First-principles data

r2SCAN+D3(BJ) run on HfS3SeTa (Cm) finished: average nearest-neighbor distance at the 6-coordinate Ta site = 2.499 Å